Calculated properties

Formula & Space group & System & Theory & Remark & Electron affinity [eV] & experiment \\
\hline
monoclinic ZnSiPAs & Cc & (010) facet, 11.6 Å film & r2SCAN meta-GGA & - & 4.6 & - \\
zinc-blende GaAs & F-43m & (110) surface, 4.0 Å film & HSEsol & - & 3.5 & electron affinity = 4.07 eV (single crystal, (110) face, photoelectric threshold minus gap) \\
AlBAsSb & R3m & (11-20) surface, 3.9 Å film & WC & - & 3.9 & - \\
Si$_4$H & - & atomically thin sheet, with Cl for the outermost H & HSE06@PBE & - & 4.5 & - \\
antimonselite (Sb$_2$Se$_3$) & - & atomically thin sheet, 1 layer & r2SCAN+D3(BJ) & - & 4.3 & Sb2Se3 (Pnma): electron affinity = 4.15 eV \\
rhombohedral SbBiSeTe$_2$ & R3m & atomically thin sheet, 1 layer & HSE06@PBE & doubtful & 4.1 & - \\
ferruccite (NaBF4) & Cmcm & (001) surface, 13.7 Å film & r2SCAN meta-GGA & - & 0.9 & - \\
tetragonal K$_2$HgO$_2$ & I4/mmm & (100) facet, 7.8 Å film & DFT (PBE) & - & 1.5 & - \\